SrCaPd2P2 (P-3m1) | r²SCAN | N(EF): 0.52 per eV per atom
Pd3PtGe2 (Ibam) | r²SCAN | N(EF): 0.18 per eV per atom
Sc2Pd3Si (P63/mmc) | r²SCAN | N(EF): 0.47 per eV per atom
NiPd6Al (Cmmm) | r²SCAN | N(EF): 0.60 per eV per atom
Ti5Si (P-62m) | r²SCAN | N(EF): 1.04 per eV per atom
SmPd2Ga (Pnma) | r²SCAN | N(EF): 0.48 per eV per atom
Cr2MnFeAl2 (P4mm) | r²SCAN | N(EF): 0.44 per eV per atom
Y2MgGeC (P4/mmm) | r²SCAN | N(EF): 0.083 per eV per atom